DFT results

We ran PET-MAD-S 1.6+D3(BJ) (machine-learned potential) on ordered GaTeCl0.5I0.5 in P2/m, No. 10 (remark: without LO-TO splitting) and found that its highest phonon wavenumber at q = 0 (without LO–TO splitting) is 368 cm⁻¹.
When the point defect W_Ta in ordered AlTa0.5Nb0.5O4 in Pnc2, No. 30 (1 in 4) is calculated with r2SCAN+D3(BJ), the cell spin magnetic moment is 1 μ_B.
We ran SevenNet-0 (machine-learned potential) on a (001)-oriented surface of LuNaO2 in I41/amd, No. 141 (7.5 Å film) and found that its specific surface energy is 0.8 J/m².
We ran DFT (r2SCAN) on the point defect V_C⁰ in Nb2CN in Imm2, No. 44 (32-atom cell) and found that its average nearest-neighbor outward relaxation at the defect site is 0.034 angstrom and its displacement d_max of the most displaced host atom is 0.040 angstrom.
When a sheet of BiBr3 is calculated with DFT (PBE), the unit cell dimension a is 7.392 angstrom and the geometric thickness (center to center of the outermost atoms) is 3.363 angstrom.
We ran PBE+D3(BJ) on ordered InSe0.5S0.5 in R3m, No. 160 and found that its ΔHf is -0.5 eV atom⁻¹.
We ran DFT (PBEsol) on a (110)-oriented surface of B2 ZnTi (6.6 Å film) and found that its specific surface energy is 2.1 J/m².
When a (111)-oriented surface of L12 GaNi3 (8.3 Å film) is calculated with DFT (PBE), the net spin moment is 0.2 μ_B/atom.
When the (100) surface of Sc2InAl2N5 in C2/m (17.6 Å film) is calculated with DFT (PBEsol), the CBM depth below vacuum is 3.5 eV.
We ran DFT (PBEsol) on a (010)-oriented surface of ordered PbS0.5Te0.5 in C2/m, No. 12 (11.0 Å film) and found that its CBM depth below vacuum is 4.3 eV.
We ran PBE+D3(BJ) on titanium tetrachloride (TiCl4) in P2/c, No. 13 and found that its mean nearest-neighbour (NN) distance of titanium for a coordination number of 6 is 2.372 angstrom.
When the point defect N_O (site 4 of 4) in PbPt2O4 in P-1, No. 2 (12.5% N) is calculated with DFT (LDA), the electronic density of states near the Fermi level (within about 0.4 eV) is 0.346 states/eV per atom.